DFT results

[PET-OMat-S (machine-learned potential)] CoNiGeSi (space group Pmc21), (110) surface, 8.4 Å film: specific surface energy = 1.40 J/m^2